Q: What does DFT (PBEsol) give for the La-Ru-Al compound La3Ru2Al3 (space group C2/m, monoclinic)?
A: The formation energy from the elements is -0.40 eV/atom.

Task: estimate the WC result for Sr2CaPBi (space group P4/mmm, tetragonal) (remark: doubtful: it includes the strain energy of another functional's geometry).
Answer: formation energy from the elements -0.96 eV/atom

Task: estimate the RPA@PBEsol result for the Ta-Nb-Ru-Co compound TaNbRuCo3 (space group R3m, rhombohedral) (remark: doubtful: it includes the strain energy of another functional's geometry).
Answer: formation energy from the elements -0.13 eV/atom

Task: estimate the BEEF-vdW result for iron nickel germanide (Fe2Ni9Ge) (space group P4/mmm, tetragonal).
Answer: formation energy from the elements -0.14 eV/atom

Task: estimate the DFT (r2SCAN) result for the Ir-Pt-Al compound IrPt2Al4 (space group C2/m, monoclinic) (remark: doubtful: it includes the strain energy of another functional's geometry).
Answer: formation energy from the elements -0.75 eV/atom

Q: What does PET-MAD-S 1.6 (machine-learned potential) give for Hg6S3SeTe2 (space group Cm, monoclinic)?
A: The formation energy from the elements is -0.20 eV/atom.

Q: What does AM05 give for the Ti-Ta-Mo compound TiTaMo4 (space group Cmmm, orthorhombic) (remark: doubtful: it includes the strain energy of another functional's geometry)?
A: The formation energy from the elements is -0.17 eV/atom.

Task: estimate the DFT (PBEsol) result for tantalum platinum silicide (TaPtSi) (space group F-43m, cubic).
Answer: formation energy from the elements -0.34 eV/atom